MACE-MPA-0 (machine-learned potential) run on Gd3Cd7 in Cmmm finished: V/N = 24.7 Å^3/atom